Computed values

| Formula | Symmetry | Case | Theory | Remark | Substitutional energy [eV] |
|---|---|---|---|---|---|
| Sn2CdPbSe4 | P2/m | iodine on the selenium site (I_Se) (next to 1 Cd, 2 Pb and 3 Sn), substitution level 1/16 | DFT-PBEsol | doubtful | 0.5 |
| V2Si2O7 | C2/m | boron on the silicon site (B_Si), substitution level 1/6 | GAM | doubtful: it includes the strain energy of another functional's geometry | 2.5 |
| Ga2Ti6N | P4/mmm | mercury on the gallium site (Hg_Ga), substitution level 1/8 | hybrid DFT (HSE06) | - | 0.5 |
| SnAu2Ba | R-3m | cadmium on the gold site (Cd_Au), substitution level 1/16 | r²SCAN+SOC | doubtful: it includes the strain energy of another functional's geometry | 0.4 |
| Zr2CaTeO8 | Cmmm | barium on the calcium site (Ba_Ca), substitution level 1/4 | GAM | doubtful: it includes the strain energy of another functional's geometry | 2.1 |
| BiNbTi6 | Amm2 | lead on the bismuth site (Pb_Bi), substitution level 1/4 | DFT (r2SCAN) | - | 0.1 |
| chalcopyrite MgGeAs2 | - | ruthenium on the germanium site (Ru_Ge), substitution level 1/8 | LAK | doubtful: it includes the strain energy of another functional's geometry | 0.8 |
| ordered In0.625Ga0.375Se0.5S0.5 | P1 | iodine on the selenium site (I_Se) (site 2 of 4), substitution level 1/8 | HSE06+D3(BJ) | doubtful: it includes the strain energy of another functional's geometry | 1.7 |
| fluorite-type CoSi2 | Fm-3m | Ir substituting for Co, 1 in 8 | hybrid DFT (HSE06) | - | -0.6 |
| Zn2Cd5S7 | P1 | mercury on the cadmium site (Hg_Cd) (site 5 of 5), substitution level 1/10 | DFT-PBEsol | - | 0.9 |
| ZnCd5S5Se | R3 | tellurium on the sulfur site (Te_S) (site 3 of 3), substitution level 1/10 | DFT (LDA) | doubtful: it includes the strain energy of another functional's geometry | 1.0 |
| AgPt9V2 | P4/mmm | nickel on the platinum site (Ni_Pt) (site 1 of 4), substitution level 1/18 | MACE-MPA-0 (machine-learned potential) | - | 0.2 |
| VSi2 | P3212 | Pb substituting for V, 1 in 9 | DFT (LDA) | doubtful: it includes the strain energy of another functional's geometry | 6.8 |
| Ga3AuLa3Ge2 | P31m | zinc on the gold site (Zn_Au), substitution level 1/6 | hybrid DFT (HSE06) | doubtful: it includes the strain energy of another functional's geometry | 0.6 |
| SnAg2Pd3 | P2/m | platinum on the palladium site (Pt_Pd) (next to 6 Ag, 4 Pd and 2 Sn), substitution level 1/12 | vdW-DF2 | doubtful: it includes the strain energy of another functional's geometry | 0.2 |
| UB2C | R-3m | N substituting for C, 1 in 6 | DFT-PBEsol | - | -1.5 |